With r2SCAN meta-GGA, we obtain for the (0 0 1) facet of Pd3AuSn (C2/c, #15) (slab thickness = 9.2 Å) an electron work function of 4.91 eV. Calculations on ordered Mg0.5Hg0.5S (Pna21, #33) with r2SCAN meta-GGA yield a volume per atom of 24.3 Å^3/atom. With HLE17, we obtain for ruthenium substituting for cobalt (site 1 of 2) in G-phase Ti6Co7Al16 (substitution level 1/7) a DOS within ~0.4 eV of EF of 0.662 states/eV per atom, a spin polarisation in the vicinity of the Fermi level of -14.23 %, a net spin magnetic moment per cell of 3.434 μB and a largest atomic spin magnetic moment of 0.497 μB. With DFT-LDA, we obtain for the (0 0 1) facet of K2TlBr3 (Immm, #71) (slab thickness = 13.9 Å) a CBM depth below vacuum of 1.92 eV. With r2SCAN meta-GGA, we obtain for tin substituting for antimony in Mn2Ni9Sb (P4/mmm, #123) (substitution level 1/4) (remark: doubtful) a substitution energy of -0.05 eV. Calculations on La substituting for Ca in BaCaZnSe3 (Cmcm) (1 in 6) with DFT (PBEsol) yield a substitution energy of 0.35 eV. Calculations on the (1 0 0) facet of ordered Sn0.5Ge0.25Si0.25 (Ama2, #40) (8.5 Å slab, dangling bonds saturated with H) with r2SCAN meta-GGA yield an ionization potential of 4.66 eV. Calculations on V9W (P21/m) with MACE-MPA-0 (machine-learned potential) yield a lowest q = 0 optical phonon frequency ν_opt (minus sign if imaginary) of 93.84 cm-1. Calculations on the (100) surface of YRuSi (P4/nmm) (14.6 Å film) with DFT (PBEsol) yield a DOS within ~0.2 eV of EF of 0.784 states/eV per atom. Calculations on the neutral hafnium vacancy in ordered Hf0.5Zr0.5 (P-6m2, #187) ((0001) biaxial strain ε = +3%, 36-atom cell, Hf-rich limit) with PET-OMAD-S (machine-learned potential) yield an energy of formation of 2.29 eV. Calculations on the (1 0 1) facet of Pd5Ni (P4/mmm, #123) (slab thickness = 10.6 Å) with MEAM (force field) yield a surface energy γ of 1.67 J/m². Calculations on the (1 1 0) facet of Fe3Co2Ni (P4mm, #99) (slab thickness = 5.2 Å) with PET-OMat-S (machine-learned potential) yield a surface energy γ of 2.45 J/m². Calculations on the (1 1 0) facet of MgNb2Rh3 (P4/mmm, #123) (slab thickness = 8.3 Å) with HISS yield a theoretical band-gap energy of 0.00 eV. With WC, we obtain for CsRb3TeSSe4 (Cm, #8) (remark: doubtful: it includes the strain energy of another functional's geometry) a formation enthalpy of -0.79 eV/atom. With r²SCAN-L, we obtain for RuAl3 (P42/mnm) an optical absorption threshold at 10 per micron of 1.139 eV, a R at 589 nm of 43.84 %, a refractive index at 589 nm of 4.312, a k at 589 nm of 1.579, a refractive index at 193 nm of 1.340 and a k at 193 nm of 2.614. Calculations on gold substituting for silver in KAgSe (P4/nmm, #129) (substitution level 1/8) with r²SCAN+SOC yield a substitution energy of 0.40 eV.